Simulation summary

Formula, Space group, Method, Mixing enthalpy with respect to C2/m WAlO4 and C2/m WInO4 [meV/atom]
W2AlInO8, "Cm, no. 8", PBEsol, 15.62